First-principles data

transition-state theory on r2SCAN+rVV10 gives a single Ta adatom on Pt(111) under 1.5% of biaxial compression (remark: not checked against measurements; the program warned about an electronic state; only a scale, as the barrier is under 3 kT) an adatom hop rate per path along the easy diffusion direction at 400 °C of 2.3e+11 s⁻¹. transition-state theory on RPBE predicts that an Ag monomer on Ni(100) (remark: the same calculation in r2SCAN+rVV10 missed its lab check on barriers) has an adatom hop rate per path along the easy diffusion direction at 25 °C of 8.4e+06 s⁻¹, an adatom hop rate per path along the easy diffusion direction at 100 °C of 1e+08 s⁻¹, an adatom hop rate per path along the easy diffusion direction at 250 °C of 1.7e+09 s⁻¹ and an adatom hop rate per path along the easy diffusion direction at 400 °C of 8.1e+09 s⁻¹. transition-state theory on r2SCAN+rVV10 predicts that a S monomer on Au(100) (remark: this method missed its lab check on barriers) has an adatom hop rate per path along the easy diffusion direction at 25 °C of 58000 s⁻¹, an adatom hop rate per path along the easy diffusion direction at 100 °C of 1.9e+06 s⁻¹, an adatom hop rate per path along the easy diffusion direction at 250 °C of 1e+08 s⁻¹ and an adatom hop rate per path along the easy diffusion direction at 400 °C of 9e+08 s⁻¹. transition-state theory on rev-vdW-DF2 gives an isolated Ga atom adsorbed on the bare Ta termination of θ-TaN(0001) (remark: the same calculation in r2SCAN+rVV10 missed its lab check on barriers) an adatom hop rate per path along the easy diffusion direction at 25 °C of 1.2e+09 s⁻¹, an adatom hop rate per path along the easy diffusion direction at 100 °C of 5.6e+09 s⁻¹, an adatom hop rate per path along the easy diffusion direction at 250 °C of 3.4e+10 s⁻¹ and an adatom hop rate per path along the easy diffusion direction at 400 °C of 9e+10 s⁻¹. transition-state theory on PBEsol with r2SCAN+rVV10's prefactor gives a single Zn adatom on Nb(110) (remark: the same calculation in r2SCAN+rVV10 missed its lab check on barriers) an adatom hop rate per path along the easy diffusion direction at 25 °C of 3e+09 s⁻¹, an adatom hop rate per path along the easy diffusion direction at 100 °C of 1e+10 s⁻¹ and an adatom hop rate per path along the easy diffusion direction at 250 °C of 4.1e+10 s⁻¹. transition-state theory on r2SCAN+rVV10 gives a single F adatom on W(100) (remark: this method missed its lab check on barriers; the slab's magnetism may be an artefact; the prefactor is assumed, and may be tenfold off) an adatom hop rate per path along the easy diffusion direction at 25 °C of 7.9e+10 s⁻¹ and an adatom hop rate per path along the easy diffusion direction at 100 °C of 2.4e+11 s⁻¹. transition-state theory on rev-vdW-DF2 with r2SCAN+rVV10's prefactor predicts that a single Ti adatom on monolayer h-BN (remark: the same calculation in r2SCAN+rVV10 missed its lab check on barriers) has an adatom hop rate per path along the easy diffusion direction at 25 °C of 2.8e+09 s⁻¹, an adatom hop rate per path along the easy diffusion direction at 100 °C of 1.3e+10 s⁻¹, an adatom hop rate per path along the easy diffusion direction at 250 °C of 7.2e+10 s⁻¹ and an adatom hop rate per path along the easy diffusion direction at 400 °C of 1.9e+11 s⁻¹. transition-state theory on r2SCAN+rVV10 with PBEsol's prefactor gives a single Os adatom on Ru(10-10) (remark: this method missed its lab check on barriers; functionals disagree on its spin; the slab's magnetism may be an artefact) an adatom hop rate per path along the easy diffusion direction at 25 °C of 76 s⁻¹, an adatom hop rate per path along the easy diffusion direction at 100 °C of 10000 s⁻¹, an adatom hop rate per path along the easy diffusion direction at 250 °C of 2.7e+06 s⁻¹ and an adatom hop rate per path along the easy diffusion direction at 400 °C of 6e+07 s⁻¹. transition-state theory on rev-vdW-DF2 predicts that a single phosphorus adatom on bare TiN(111) ending in Ti (remark: the same calculation in r2SCAN+rVV10 missed its lab check on barriers; the search for paths was incomplete; the program warned about an electronic state) has an adatom hop rate per path along the easy diffusion direction at 25 °C of 1.1e+09 s⁻¹, an adatom hop rate per path along the easy diffusion direction at 100 °C of 6.3e+09 s⁻¹, an adatom hop rate per path along the easy diffusion direction at 250 °C of 4.7e+10 s⁻¹ and an adatom hop rate per path along the easy diffusion direction at 400 °C of 1.5e+11 s⁻¹. transition-state theory on RPBE with r2SCAN+rVV10's prefactor predicts that an isolated W adatom on Cu(111) whose top layer contains Pd at a fraction of 1/4 (remark: not checked against measurements; the added element's arrangement is assumed; only a scale, as the barrier is under 3 kT) has an adatom hop rate per path along the easy diffusion direction at 250 °C of 1.2e+11 s⁻¹ and an adatom hop rate per path along the easy diffusion direction at 400 °C of 2.1e+11 s⁻¹. transition-state theory on r2SCAN+rVV10 gives an isolated Al adatom on Al(111) with 0.25 ML of Ga substituted into the surface layer (remark: not checked against measurements; the added element's arrangement is assumed; only a scale, as the barrier is under 3 kT) an adatom hop rate per path along the easy diffusion direction at 25 °C of 2.1e+11 s⁻¹, an adatom hop rate per path along the easy diffusion direction at 100 °C of 3.6e+11 s⁻¹, an adatom hop rate per path along the easy diffusion direction at 250 °C of 6.6e+11 s⁻¹ and an adatom hop rate per path along the easy diffusion direction at 400 °C of 9.2e+11 s⁻¹. transition-state theory on RPBE with r2SCAN+rVV10's prefactor predicts that a Co monomer on Mg(0001) (remark: the same calculation in r2SCAN+rVV10 missed its lab check on barriers; only a scale, as the barrier is under 3 kT) has an adatom hop rate per path along the easy diffusion direction at 25 °C of 4.7e+11 s⁻¹, an adatom hop rate per path along the easy diffusion direction at 100 °C of 6.4e+11 s⁻¹, an adatom hop rate per path along the easy diffusion direction at 250 °C of 9.3e+11 s⁻¹ and an adatom hop rate per path along the easy diffusion direction at 400 °C of 1.1e+12 s⁻¹. transition-state theory on HSE06//r2SCAN+rVV10 with r2SCAN+rVV10's prefactor predicts that a single chromium adatom on the chlorine-terminated (111) surface of silicon (one chlorine atom per top-layer atom) (remark: the same calculation in r2SCAN+rVV10 missed its lab check on barriers; the adatom is metastable, as it's lower once it enters or rearranges the surface; the program warned about an electronic state; only a scale, as the barrier is under 3 kT) has an adatom hop rate per path along the easy diffusion direction at 100 °C of 2.5e+11 s⁻¹, an adatom hop rate per path along the easy diffusion direction at 250 °C of 5.6e+11 s⁻¹ and an adatom hop rate per path along the easy diffusion direction at 400 °C of 8.7e+11 s⁻¹. transition-state theory on PBEsol with r2SCAN+rVV10's prefactor predicts that an isolated Co adatom on Mo(110) whose top layer contains Au at a fraction of 1/4 (remark: not checked against measurements; functionals disagree on its spin; the added element's arrangement is assumed) has an adatom hop rate per path along the easy diffusion direction at 25 °C of 8e-07 s⁻¹, an adatom hop rate per path along the easy diffusion direction at 100 °C of 0.0043 s⁻¹, an adatom hop rate per path along the easy diffusion direction at 250 °C of 77 s⁻¹ and an adatom hop rate per path along the easy diffusion direction at 400 °C of 17000 s⁻¹. transition-state theory on r2SCAN+rVV10 predicts that a single Hf adatom on clean AlN(10-10) (remark: this method missed its lab check on barriers; the adatom is metastable, as it's lower once it enters or rearranges the surface; assumes that the spin changes freely along the path) has an adatom hop rate per path along the easy diffusion direction at 25 °C of 4.4e-06 s⁻¹, an adatom hop rate per path along the easy diffusion direction at 100 °C of 0.020 s⁻¹, an adatom hop rate per path along the easy diffusion direction at 250 °C of 290 s⁻¹ and an adatom hop rate per path along the easy diffusion direction at 400 °C of 60000 s⁻¹. transition-state theory on RPBE with r2SCAN+rVV10's prefactor gives an individual titanium atom adsorbed on the (111) surface of iridium under an equibiaxial compressive strain of 1.5% (remark: not checked against measurements) an adatom hop rate per path along the easy diffusion direction at 25 °C of 2.5e+06 s⁻¹, an adatom hop rate per path along the easy diffusion direction at 100 °C of 4.3e+07 s⁻¹, an adatom hop rate per path along the easy diffusion direction at 250 °C of 1.1e+09 s⁻¹ and an adatom hop rate per path along the easy diffusion direction at 400 °C of 6.7e+09 s⁻¹.